Computed values

r2SCAN+rVV10 gives Cs4GeS4 in P4_2/nmc a heat of formation of -1.3 eV/atom.

r2SCAN gives TiO(SeO4) in Pnma a heat of formation of -1.7 eV/atom.

r2SCAN gives Fr4Tl5As in I4 a distance to the convex hull of 1 meV atom⁻¹, a volumetric mass density of 6.66 g/cm^3 and a formation energy per atom including spin-orbit coupling of -0.265 eV/atom.

r2SCAN gives CaNiIn in C2/m a spectral width of the indefinite-permittivity range of 0.00 eV and a mean imaginary part of the interband dielectric function from 800 to 2500 nm of 33.

r2SCAN+rVV10 predicts that In2GaBi in P2_1/m has a heat of formation of 0.1 eV/atom.

r2SCAN+U+rVV10 gives C4H20MnN2O10S2 in P-1 a distance to the convex hull of 105 meV atom⁻¹ and a volumetric mass density of 1.91 g/cm^3.

r2SCAN predicts that K2Lu(CO3)(PO4) in P2_1/m has a theoretical band gap of 5.1 eV.

r2SCAN+U gives alluaudite-type NaCu4(AsO4)3 an average Na Bader charge of 0.90 e, an average Cu Bader charge of 1.30 e, an average As Bader charge of 2.82 e and an average O Bader charge of -1.21 e.

r2SCAN+U+rVV10 predicts that CsTl2MoBr6 in P2_1/c has an average Bader volume of Cs of 39.4 Å3, an average Bader volume of Tl of 32.8 Å3, an average Bader volume of Mo of 15.4 Å3 and an average Bader volume of Br of 37.1 Å3.

r2SCAN predicts that Ca3NiPd in P2_1/m has a plasma frequency ωp of 2.57 eV, a Fermi velocity vF (rms) of 3.48 ×10⁵ m/s, an electrical resistivity times electron MFP of 28.9 ×10⁻¹⁶ Ω m², a minimum plasma frequency of 2.40 eV, a maximum plasma frequency of 2.74 eV and a figure of merit ρλ along the optimal transport axis of 22.5 ×10⁻¹⁶ Ω m².

r2SCAN predicts that L10 NiCu has a density of electronic states at εF of 0.92 per eV per atom.

r2SCAN gives Ni5Pt6Ga in Immm a nickel 3d density of states at the Fermi energy per eV per nickel atom of 1.25, a platinum 5d density of states at the Fermi energy per eV per platinum atom of 0.51, a gallium 4s density of states at the Fermi energy per eV per gallium atom of 0.089 and a gallium 4p density of states at the Fermi energy per eV per gallium atom of 0.19.

r2SCAN+U shifted to the HSE06 gap predicts that CaFe2F10 in Pc has a long-wavelength index of refraction of 1.64, a high-frequency relative permittivity of 2.67, a n(589 nm) of 1.68, a static electronic birefringence of 0.165, a refractive-index anisotropy at 589 nm of 0.184 and a constringence of 17.

r2SCAN+rVV10 gives RbAuBr2Cl in C2/m a shear elastic modulus of 6.0 GPa, an elastic modulus of 16.4 GPa, a lateral contraction ratio ν of 0.36, a volumetric mass density of 5.15 g/cm^3, an inverse volume compressibility of 19.5 GPa and an A^U of 4.3.

r2SCAN gives Cu2AlGeS4 in I-42m a CIE L* of 56, an a* of -7, a b* value of 9 and a chroma in the CIE L*a*b* colour space of 11.

r2SCAN predicts that PdPtZn in Pm has a CIE L* of 83, an a* of 1, a b* value of 5 and a chroma in the CIE L*a*b* colour space of 5.

r2SCAN+rVV10 gives Cs5AcO4 in C2/m an Ac–O nearest-neighbor distance of 2.55 Å and a Cs–O nearest-neighbor distance of 2.75 Å.

r2SCAN+rVV10 gives BaAgAuGeS4 in C2 a Ge-site Vzz of -2.24 ×10²¹ V/m², a Ge quadrupolar asymmetry parameter ηQ of 0.47, an abs(CQ) for Ge of 10.6 MHz and a Ge NQR frequency ν_NQR (highest line) of 1.74 MHz.

r2SCAN+U gives Cs2PuI5Cl in Cm a Cl-site Vzz of 3.97 ×10²¹ V/m², a Cl quadrupolar asymmetry parameter ηQ of 0.03, an abs(CQ) for Cl of 7.85 MHz and a Cl NQR frequency ν_NQR (highest line) of 3.93 MHz.

r2SCAN predicts that Sr3Ca2Pt2 in C2/m has a density of electronic states at εF of 0.32 per eV per atom.

r2SCAN+rVV10 predicts that C13H11N3O7 in P2_1 has a heat of formation of -0.3 eV/atom.

r2SCAN predicts that K2Np3VO12 in C2/m has an n-type DOS effective mass of 1.7 m₀, a conduction band effective density of states Nc at room temperature of 5.7e+19 cm⁻³, a CB1–CB2 separation within the CBM spin channel of 0.03 eV, an absolute energy difference between the majority- and minority-spin conduction band edges of 0.22 eV, a hole effective mass mh* of 2.1 m₀ and a hole DOS mass mdh of 2.6 m₀.

r2SCAN+U+rVV10 shifted to the HSE06 gap predicts that CsMnPuCl6 in P312 has a long-wavelength index of refraction of 1.60, a high-frequency relative permittivity of 2.56, a n(589 nm) of 1.62, a static electronic birefringence of 0.022, a refractive-index anisotropy at 589 nm of 0.024 and a constringence of 52.

r2SCAN+U+rVV10 gives KSn2VCl8 in P-1 a V-site Vzz of -6.32 ×10²¹ V/m², a V quadrupolar asymmetry parameter ηQ of 0.27, an abs(CQ) for V of 7.95 MHz and a V NQR frequency ν_NQR (highest line) of 1.69 MHz.

r2SCAN+U+rVV10 shifted to the HSE06 gap predicts that LiTlMnI4 in I-4 has a n(E ⊥ c) at 589 nm of 2.18 and a refractive index n in the crystallographic c direction at λ = 589 nm of 2.06.

r2SCAN gives ScMg6Ag in P4/mmm a spectral width of the indefinite-permittivity range of 0.00 eV and a mean imaginary part of the interband dielectric function from 800 to 2500 nm of 54.

r2SCAN gives Mg3ZnIn2 in Ibam a Zn-site Vzz of 1.46 ×10²¹ V/m², a Zn quadrupolar asymmetry parameter ηQ of 0.09, an abs(CQ) for Zn of 4.30 MHz, a Zn NQR frequency ν_NQR (highest line) of 1.29 MHz, an In-site Vzz of -7.03 ×10²¹ V/m² and an In quadrupolar asymmetry parameter ηQ of 0.26.

r2SCAN gives CoNi3Pt in P2_1/m an unsigned on-site spin magnetic moment (Co, w/ SOC) of 2.13 μ_B, an unsigned on-site spin magnetic moment (Ni, w/ SOC) of 0.82 μ_B, an unsigned on-site spin magnetic moment (Pt, w/ SOC) of 0.38 μ_B and a net spin moment with SOC of 4.61 μB per formula unit.

r2SCAN+rVV10 gives TlRhUSe3 in Cmcm a N(EF) including spin-orbit coupling of 0.39 per eV per atom.

r2SCAN predicts that SrMnPF in P4/nmm has a K0 of 63 GPa.

r2SCAN+rVV10 shifted to the HSE06 gap predicts that PtGa2Cl8 in C2/m has a long-wavelength index of refraction of 1.81, a high-frequency relative permittivity of 3.26, a n(589 nm) of 1.84, a static electronic birefringence of 0.154, a refractive-index anisotropy at 589 nm of 0.170 and a constringence of 33.

r2SCAN gives HfZrNiP in P2_1/m an average Hf Bader charge of 1.56 e, an average Zr Bader charge of 1.47 e, an average Ni Bader charge of -1.36 e and an average P Bader charge of -1.66 e.